DFT results

Formula, Space group, Theory, Calculated least direct gap [eV]
GeTe, Pmc21, HSE06, 0.81
triclinic indium gallium sulfide InGaS2, "P-1, triclinic", HSE06, 2.64
rhombohedral lanthanum iron cobalt phosphide LaFe3CoP12, "R-3, rhombohedral", r2SCAN, 0.27
CeCl2F6, Imm2, HSE06, 2.12